DFT results

## the reaction CH4* → CH3* + H* on Ru/Si-terminated CsCl-type RuSi(110)
r2SCAN+rVV10//rev-vdW-DF2 results
remark: the same calculation in rev-vdW-DF2 missed its lab check
energy barrier for the surface reaction from the adsorbed initial state: 1.01 eV
apparent activation barrier, referenced to the gas-phase reactant: 0.86 eV

## amorphous Ga-Zn mixed oxide with a molar Ga-to-Zn ratio of 1:1, O atom (bonded to 1 Ga and 3 Zn at 1.84 to 2.21 Å), defect-free, quenched sample 1
r2SCAN with semicore states results
remark: such values missed their lab check; a learned potential made the glass
¹⁷O quadrupolar coupling constant C_Q: -2.11 MHz

## the gas-phase dissociation RuCl2Br2 → RuClBr2 + Cl
ωB97M-V//ωB97X-D3(BJ) results
remark: not checked against measurements
ΔE_diss(0 K): 2.42 eV

## non-crystalline SiO2 with 4.1 surface OH groups per square nanometer, reaction [C4H11O2Si]* + Ru(tmm)(CO)3 → [C4H11O2Si]Ru(tmm)(CO)2* + CO (Ru(tmm)(CO)3 = tricarbonyl(trimethylenemethane)ruthenium) at a full inhibitor layer of butyltrihydroxysilane (bound by Si(nBu)(OH)3 + H* → SiC4H11O2* + H2O; 2.8 per nm²), less one molecule per cell,, 1.45 nm² cell, gas at 10 Pa
transition-state theory on ωB97M-V//r2SCAN+rVV10 results
remark: not checked against measurements; from a constrained structure, not a true saddle; one patch of a glass that a learned potential made; the slab has a lower form; with estimated vibrations
log₁₀ of the net reaction rate per surface site (s⁻¹) at 150 °C, side reactions ignored: -15.7
log₁₀ of the net reaction rate per surface site (s⁻¹) at 250 °C, side reactions ignored: -13.0
log₁₀ of the net reaction rate per surface site (s⁻¹) at 350 °C, side reactions ignored: -11.2

## hydroxylated bixbyite In2O3(111), with 3.4 bridging OH per nm², after replacing 0.6 OH per nm² by Cl, 1.78 nm² cell
r2SCAN+rVV10 results
mean Bader charge before modification of surface In bonded to 1 Cl of the added atoms: 1.97 e
mean net atomic charge (Bader) after modification, surface In with 1 added Cl neighbours: 1.93 e
initial mean bond distance to back-bonded O neighbours, intact bonds, for surface In that takes up 1 added Cl: 2.204 Å
average backbond length to O after the modification for surface In bound to 1 of the added Cl (intact backbonds only): 2.188 Å

## gas-phase reaction WMe6 + NH3 → WMe5(NH2) + CH4
r2SCAN-D4//PBE0-D3(BJ) results
remark: not checked against measurements; the barrier from the reactants' complex may be much higher
HTS − ΣH(separated reactants) at 298 K, one step: 54.5 kJ/mol

## gas-phase dissociative ionization e⁻ + SnMe2F → SnMeF + CH3⁺ + 2 e⁻
PBE0-D3(BJ)//ωB97X-D3(BJ) results
remark: not checked against measurements
thermochemical threshold Eth(0 K): 11.34 eV

## gaseous Ru(EtCp)(dmpd), name: (2,4-dimethylpentadienyl)(ethylcyclopentadienyl)ruthenium (DER)
ωB97M-V//ωB97X-D3(BJ) results
ruthenium 4d content of the orbital vacated by vertical electron removal: 77 %
carbon 2p content of the orbital vacated by vertical electron removal: 18 %
r.m.s. radius of the orbital that loses an electron on vertical ionisation: 1.5 Å

## NHNH(ads) → NHN(ads) + H(ads) on the Ni(111) surface
harmonic transition-state theory on rev-vdW-DF2 results
remark: this method missed its lab check on barriers
base-10 logarithm of the forward reaction rate constant in s⁻¹ at 200 °C: 4.5
base-10 logarithm of the forward reaction rate constant in s⁻¹ at 300 °C: 6.1
base-10 logarithm of the forward reaction rate constant in s⁻¹ at 400 °C: 7.2
lg(k_rev/s⁻¹) at 300 °C, site-normalised, unit coverages: 2.5
log10 of the reactive sticking coefficient at 300 °C: 0.0

## Ge (space group Fd-3m), platinum on the germanium site at the undissociated screw dislocation, Burgers vector 1/2⟨110⟩, line along ⟨110⟩, core structure: glide set, reconstructed with a double period, one defect per 16.1 Å of line
HSE06 on r2SCAN geometries results
remark: the same calculation in r2SCAN missed its lab check in Si; an electronic state is unsure
dislocation binding energy for a Fermi level 0.17 eV above the valence band maximum, positive if attractive: 1.38 eV
dislocation binding energy for a Fermi level 0.42 eV above the valence band maximum, positive if attractive: 1.38 eV

## vapor-phase HI addition to WOF4 producing W(OH)F4I
CCSD(T)//ωB97X-D3(BJ) results
remark: not checked against measurements
H(products) − H(reactants) at 298 K: 35.4 kJ/mol

## the reaction POF3* → PF3* + O* on Ir(111) precovered with 2.9 PF3 per nm², 1.03 nm² cell
RPBE//rev-vdW-DF2 results
reverse activation energy relative to the separately adsorbed products: 0.84 eV
ETS(covered) − ETS(clean), both relative to the gas phase: 0.06 eV